First-principles data

trigonal Fe2SnGe (P-3m1, no. 164) by r2SCAN meta-GGA (remark: the magnetic order is undecided) → net magnetic moment μ 1.21 μB per atom
monoclinic platinum difluoride (P21/c, no. 14) by HSE06 hybrid DFT → computed energy gap 1.95 eV
monoclinic Ir2PdGe (Cm, no. 8) by r2SCAN meta-GGA → crystal density 15.56 g/cm3, cohesive energy per atom 5.68 eV atom⁻¹, density of states at the Fermi level 0.582 per eV per atom
orthorhombic Nd2Fe3CoSi4 (C222, no. 21), (010) face by r2SCAN meta-GGA → surface energy per unit area 1.62 J m⁻²
monoclinic Mo2O2BrCl5 (Cm, no. 8) by r2SCAN+U+rVV10 → crystal density 3.49 g/cm3, energy above the convex hull of competing phases 20 meV atom⁻¹
trigonal SrGa2O3Cl2 (P-3, no. 147) by r2SCANh → cell volume per atom 15.7 Å³ per atom
tetragonal B2AsP (I-42d, no. 122), (102) face by r2SCAN meta-GGA → surface energy per unit area 1.83 J m⁻²
orthorhombic ScZrMnB6 (Pbam, no. 55) by r2SCAN meta-GGA → enthalpy of formation -0.80 eV atom⁻¹
orthorhombic SrLa2ZnO5 (Pbcm, no. 57) by r2SCAN meta-GGA → net magnetic moment μ 0.00 μB per atom
rhombohedral Mg2Zn2NiO5 (R-3m, no. 166) by HSE06 hybrid DFT → computed energy gap 3.77 eV
rhombohedral Th2BeSi (R3m, no. 160), no spin by r2SCAN meta-GGA → crystal density 8.69 g/cm3, cohesive energy per atom 5.46 eV atom⁻¹, density of states at the Fermi level 0.859 per eV per atom
B8 magnesium telluride, (21-30) face by r2SCAN+rVV10 → surface energy per unit area 0.60 J m⁻²
YCr6Sn2Ge4 (P6/mmm) by DFT (PBEsol) → modulus of elasticity in shear 103 GPa, modulus of elasticity in tension 257 GPa
tetragonal Mn2Ga3 (I4/mmm, no. 139), (001) face by r2SCAN meta-GGA → surface energy per unit area 0.82 J m⁻²
Si2Bi2Se (P21/m) by r2SCAN+rVV10 → crystal density 6.58 g/cm3, energy above the convex hull of competing phases 180 meV atom⁻¹, cohesive energy per atom 3.46 eV atom⁻¹, density of states at the Fermi level 0.13 per eV per atom
BaMo4Sb12 (Im-3) by r2SCAN meta-GGA → max. atomic moment 1.87 μ_B, saturation magnetization 0.25 T, absolute spin polarisation at the Fermi level 93 %, lowest energy among non-FM spin configurations, referenced to FM 38 meV per magnetic atom
orthorhombic TiAu4 (Pnma, no. 62) by r2SCAN meta-GGA → net magnetic moment μ 0.00 μB per atom
monoclinic Fe3InO6 (Cm, no. 8) by r2SCAN+U → enthalpy of formation -1.66 eV atom⁻¹
hexagonal Ti2Mn3Si (P63/mmc, no. 194), double counting: fixed, bands: pbesol, kelvin: 600 by PBEsol+DMFT at 600 K with a fixed double counting, paramagnetic → Eg (DMFT, paramagnetic) 0.0 eV, DMFT mass enhancement 1.51, coefficient of the T-linear electronic heat capacity per formula unit in DMFT 20.1 mJ/(mol K²), largest screened local moment along one axis from paramagnetic DMFT 0.51 μ_B, largest DMFT instantaneous local moment m_inst along the spin quantisation axis 2.01 μ_B
tetragonal TiW4SiB2 (I4/mcm, no. 140), (102) face by r2SCAN meta-GGA → surface energy per unit area 3.26 J m⁻²
cubic K2LiRhH6 (Fm-3m, no. 225) by HSE06 hybrid DFT → computed direct band gap 4.01 eV
rhombohedral Li3MnAl3O7 (R-3m, no. 166) by r2SCAN+U → cell volume per atom 8.6 Å³ per atom
rhombohedral Ni2FeRuO6 (R3, no. 146), (10-17) face by r2SCAN+U → surface energy per unit area 1.34 J m⁻²
triclinic VN2O7 (P-1, no. 2) by r2SCAN+U+rVV10 → crystal density 2.34 g/cm3, energy above the convex hull of competing phases 45 meV atom⁻¹
Tl2Ni2O7 (Fd-3m) by r2SCAN meta-GGA → modulus of elasticity in shear 99 GPa, modulus of elasticity in tension 256 GPa
tetragonal BaPb2MgCd4O8 (I4/mmm, no. 139), (111) face by r2SCAN meta-GGA → surface energy per unit area 0.31 J m⁻²
triclinic CoPd7S2 (P1, no. 1), (01-1) face by r2SCAN meta-GGA → surface energy per unit area 1.21 J m⁻²
trigonal aluminum monofluoride (P-3, no. 147) by r2SCAN meta-GGA → cell volume per atom 12.6 Å³ per atom
rhombohedral BiNi2TiO6 (R3, no. 146) by r2SCAN+U+rVV10 (remark: the magnetic order is undecided) → net magnetic moment μ 0.00 μB per atom
triclinic Bi2Sn2O5 (P-1, no. 2) by r2SCAN+rVV10 → net magnetic moment μ 0.00 μB per atom
BaSrCa2Re4O12 (P42mc) by HSE06 hybrid DFT → cell volume per atom 12.3 Å³ per atom
monoclinic Y2PtO5 (C2/m, no. 12), no spin by r2SCAN meta-GGA → cell volume per atom 13.4 Å³ per atom